Computed values

With PBEsol ΔSCF on r²SCAN+rVV10 geometries, we obtain for a surface Si atom (bonded to 3 N, and to C of the adsorbate; 0.2 Å below the adsorbate-free surface's top heavy atom; one of 2 alike) beside reacted GaEt3 (split into C2H5Ga (on N) and 2 × C2H5 (on Si)) on pristine β-Si3N4(0001) (adsorption density 0.67 nm⁻²) (remark: its lab check passed, but had no case like this; the surface is metastable, as it has a lower form; other products may be lower) a core-level Si 2p3/2 binding energy (from the vacuum level of the adsorbate-free surface, calibrated to one measured line) of 106.59 eV and a core-level Si 2p3/2 binding-energy shift (relative to the substrate's own line) of -0.14 eV.